Task: estimate the HISS result for Al on Zn's site next to a vacancy of O in InGaZnO4 (P2/m) (with its cations ordered, on the O site with 3 In + 1 Zn neighbours at a mean 2.12 Å, net spin 1 μB at charge +2 and 0 μB at charge +1, in a metastable form at charge +1) (remark: one charge is never the lowest (negative U); the pair isn't bound at some charges; this method missed its lab check).
Answer: (2+/+) defect level above the top of the valence band 3.14 eV and (2+/+) defect level below the bottom of the conduction band 0.90 eV